With r2SCAN+D3(BJ), we obtain for MoS4Se2Te2Ti3 (space group Cm, No. 8) a volume of 21.8 Å3/atom.
Calculations on Ag2Cu (space group P4/nmm, No. 129) with DFT-r2SCAN yield a volume of 15.3 Å3/atom.
With rVV10, we obtain for ordered In0.25Ga0.75Se (space group Cm, No. 8) a volume of 27.0 Å3/atom.
Calculations on ordered MgSe0.5S0.5 (space group Fmm2, No. 42) with DFT-PBEsol yield a volume of 30.6 Å3/atom.
Calculations on YCuIn (space group P-62m) with r2SCAN+D3(BJ)-ATM yield a volume of 20.7 Å3/atom.
Calculations on AgAu2Ba3Mg6Pt3 (space group Fmm2, No. 42) with DFT-r2SCAN yield a volume of 24.1 Å3/atom.
Calculations on Cd3Hg2Se2Te3 (space group Cm, No. 8) with Stillinger-Weber (force field) yield a volume of 31.4 Å3/atom.
With PET-OMAD-S (machine-learned potential), we obtain for CaLa2Pd2 (space group P4/mbm, No. 127) a volume of 26.2 Å3/atom.
With PET-OMat-S+D3(BJ) (machine-learned potential), we obtain for N3WY (space group Ama2, No. 40) a volume of 14.7 Å3/atom.
Calculations on Cs3K3SSe3Te2 (space group R3, No. 146) with SevenNet-0 (machine-learned potential) yield a volume of 42.9 Å3/atom.
Calculations on Al3Ga2InSb6 (space group R3, No. 146) with DFT-r2SCAN yield a volume of 30.2 Å3/atom.
With DFT-r2SCAN, we obtain for WC-type SeZr (space group P-6m2, No. 187) a volume of 20.1 Å3/atom.
Calculations on Al4CoNi2Pt (space group P4mm, No. 99) with DFT-PBEsol yield a volume of 12.3 Å3/atom.
With DFT-r2SCAN, we obtain for B20 GeRu a volume of 14.3 Å3/atom.
With PET-OMat-S (machine-learned potential), we obtain for CaHMgP (space group P4/nmm, No. 129) a volume of 17.6 Å3/atom.
With DFT-HSE06, we obtain for AgLa2OP2 (space group C2/m, No. 12) a volume of 21.1 Å3/atom.